Simulation summary

| Formula | Functional | O<sub>ads</sub> coverage [ML] |
|---|---|---|
| oxygen adsorbed on Pt(111) after dosing 10 L O<sub>2</sub> at 450 K | kinetic Monte Carlo on PET-MAD (a learned potential) | 0.55 |
| oxygen adsorbed on Ru(0001) after dosing 30 L O<sub>2</sub> at 450 K | kinetic Monte Carlo on r2SCAN (VASP, hop ceiling: 10) | 0.46 |
| oxygen adsorbed on Zr(0001) after dosing 30 L O<sub>2</sub> at 300 K | kinetic Monte Carlo on r2SCAN (VASP) | 0.50 |
| oxygen adsorbed on W(110) after dosing 50 L O<sub>2</sub> at 350 K | kinetic Monte Carlo on r2SCAN (our DFT code) | 0.57 |
| oxygen on Rh_ML/Ir(111) exposed to 10 L O<sub>2</sub> at 450 K | kinetic Monte Carlo on PET-MAD (a learned potential) | 0.67 |
| oxygen adsorbed on Mo(110) after dosing 3 L O<sub>2</sub> at 350 K | kinetic Monte Carlo on the mean of r2SCAN and BEEF-vdW | 0.30 |
| oxygen adsorbed on Au(111) after dosing 300 L O<sub>2</sub> at 600 K | kinetic Monte Carlo on PET-MAD (a learned potential) | 0.012 |
| oxygen on Pt_ML/Ru(0001) exposed to 3 L O<sub>2</sub> at 400 K | kinetic Monte Carlo on the mean of r2SCAN and BEEF-vdW | 0.00 |
| oxygen adsorbed on Al(111) after dosing 10 L O<sub>2</sub> at 450 K | kinetic Monte Carlo on PET-MAD (a learned potential) | 0.91 |
| oxygen on Rh_ML/Pt(111) exposed to 1000 L O<sub>2</sub> at 250 K | kinetic Monte Carlo on r2SCAN (VASP) | 0.68 |
| oxygen on a monolayer of Pd on Au(111), after 1000 L of O2 at 480 K | kinetic Monte Carlo on r2SCAN (our DFT code) | 0.24 |